According to r2SCAN ΔSCF on r2SCAN+rVV10 geometries, a surface Al atom (bonded to 5 O, and to N of the adsorbate; 0.9 Å below the adsorbate-free surface's top heavy atom) beside reacted SiMe3(NMe2) (split into C4H12NSi (on Al and O) and CH3 (on Al)) on bare amorphous Al$_{2}$O$_{3}$ substrate (coverage 0.90 per nm²) (remark: its lab check passed, but had no case like this; one small patch, and a learned potential made the glass; other products may be lower) has a XPS chemical shift of Al 2p3/2 from the substrate component of 0.22 eV, an Al 2p3/2 initial-state shift vs. the substrate line of 0.26 eV and a screening component of the substrate-referenced aluminum 2p3/2 binding-energy shift of -0.04 eV.